First-principles data

r²SCAN+rVV10 gives tin monoxide (Pmn2₁) ((010)-plane biaxial strain: -2%) a lattice constant a of 3.237 Å, a lattice constant b of 5.800 Å, a lattice constant c of 3.920 Å, a density of 6.079 g/cm³, a mean distance to the nearest neighbour of 2.121 Å and a shortest distance from Sn to its first shell of neighbours of 2.121 Å. In the lab, unstrained SnO (cubic or tetragonal) shows a density of 6.446 g/cm³.
GFN1-xTB (tight binding) gives Mo2SSe3 (P3m1) (+4.5% shear strain between [1-100] and [11-20]) a mean electron mass of 0.95 electron masses.
r²SCAN gives CuNiGaF₆ (P321) a net moment of 0.2 μB per atom.
GGA-PBE gives ordered Mg₀.₅Zn₀.₅Cl₂ (Cmmm) a mean electronic relative permittivity of 3.389.